Computed values

Q: What does our DFT code (PBEsol) give for Si: silicon with 2 P added and 3 Si removed, in charge state +1, structure f32047?
A: The energy from the start is -0.40 eV.

As measured, Ca2SiO4 (phase not stated) has a formation enthalpy of -2315.2 kJ/mol (298 K).
Q: What does DFT (r2SCAN) give for C2S (Pna21)?
A: The formation energy is -3.31 eV per atom.

Q: What does G₀W₀@r2SCAN give for RbYO2 (R-3m)?
A: The calculated band gap by G0W0 is 6.03 eV.

Task: estimate the r2SCAN+rVV10 result for RaAuBi (P63/mmc).
Answer: volume 34.1 Å³ per atom

Task: estimate the DFT-PBE result for a (1 0 0)-oriented surface of rock salt lanthanum monoselenide (Fm-3m).
Answer: surface energy 0.46 J/m²

Task: estimate the DFT (r2SCAN) result for CePd2Ga3 (P6/mmm) (remark: the magnetic order is undecided).
Answer: magnetic moment 0.00 μB per atom

Task: estimate the r2SCAN+rVV10 result for Na2Y3Au4 (I4/mmm).
Answer: magnetic moment 0.00 μB per atom

Task: estimate the VASP (PBEsol with hybrid band edges) result for lithium-doped CuBr containing 10 mol% CuI, with a dopant concentration of 10^16.5 cm⁻³, grown at 240 °C and anion share 0.81.
Answer: log10 of the holes per cm³ 16.14, acceptor level 0.229 eV, log10 of the compensating charge per cm³ 18.97 and supersaturation -0.552 eV

Task: estimate the r2SCAN with independent particles and G0W0's gap, at long wavelengths result for Ca2(PO4)I (Pbcm) (gap: G0W0, wavelength: 589, thickness: 500).
Answer: long-wave refractive index by independent particles 1.80 and long-wave birefringence by independent particles 0.033

Task: estimate the r2SCAN+D4 result for AlGeSe (P-3m1).
Answer: density 4.07 g/cm³

Task: estimate the DFT (r2SCAN) result for RbCu4S3 (P4/mmm).
Answer: volume 18.0 Å³ per atom

Task: estimate the r2SCAN+rVV10 result for the (0001) surface of LiTl3Cl6 (R-3).
Answer: semilocal electron affinity 5.17 eV and semilocal ionisation energy 7.19 eV

Q: What does DFT (LDA) give for SmLu2Pd2 (R-3) (compare: mixture) (remark: 4f levels left out)?
A: The calculated band gap in LDA is 0.00 eV.

Task: estimate the r2SCAN+rVV10 result for CsInS3 (P21/c).
Answer: density 3.69 g/cm³, energy above competing phases 66 meV/atom and cohesive energy 3.43 eV/atom

Q: What does DFT (r2SCAN) give for U4Ir8Si8H (Fmm2) (non-spin-polarized)?
A: The volume is 15.4 Å³ per atom.

Q: What does VASP (PBE+U) give for AlN containing carbon as an impurity?
A: The level above the valence edge is 1.645 eV, the barrier to hole capture is 0.631 eV and the radiative electron capture coefficient is 0.358 10⁻¹³ cm³/s.